Simulation summary

crystal; system; method; remark; result
AbC AcB-stacked antiparallel bilayer CaI2; sites lettered from the bottom, anions in capitals; HSE06 on r2SCAN+rVV10 geometries; not checked against measurements; "valence-band maximum (VBM) at Γ vs. vacuum above the slab -7.359 eV; proportion of the valence-band-edge state localised in layer 1 from the bottom 44 %; proportion of the valence-band-edge state localised in layer 2 from the bottom 56 %; CB edge position (M point) vs. top vacuum level -2.467 eV; contribution of layer 1 from the bottom to the conduction band minimum 57 %; contribution of layer 2 from the bottom to the conduction band minimum 43 %"
(101) surface of α-cristobalite SiO2 with 4.9 Q³ silanols/nm²; "band of the symmetric Si-C stretch of CH3 bonded to Si (mixed with the symmetric Si-O stretch of O bonded to two Si; one mode per cell) at the reacting site before the step O-SiMe3* + ZnEt2 → O-ZnEt* + SiMe3Et (earlier: SiMe3(NMe2) binds at O-H and loses NMe2 as HNMe2), 1.6 nm² cell"; PBEsol; -; average bond length for the stretching mode 1.864 Å